{"formula": "KSrVO4", "sg": "P2_12_12_1, no. 19", "xc": "Boltzmann equation in r²SCAN+rVV10", "relative coherence contribution to the lattice thermal conductivity at room temperature (BTE, r2SCAN) [%]": 25.66, "ratio of κL in the most conductive direction to that in the least conductive at room temperature (Boltzmann transport, r²SCAN)": 1.20, "κ_lat along the lowest-conductivity axis (T = 300 K, BTE, r²SCAN) [W/mK]": 1.60, "mean ratio of phonon line width to phonon frequency at room temperature (DFT-BTE, r2SCAN) [%]": 2.98, "r²SCAN+rVV10 κl,avg at room temperature [W/mK]": 1.71}
{"formula": "ordered BiSbTe1.5Se1.5", "sg": "R3m, no. 160", "xc": "Boltzmann equation in r²SCAN+rVV10", "relative coherence contribution to the lattice thermal conductivity at room temperature (BTE, r2SCAN) [%]": 13.69, "mean ratio of phonon line width to phonon frequency at room temperature (DFT-BTE, r2SCAN) [%]": 3.74, "Tr(κL)/3 at room temperature from DFT (r2SCAN) and the Boltzmann transport equation [W/mK]": 1.45}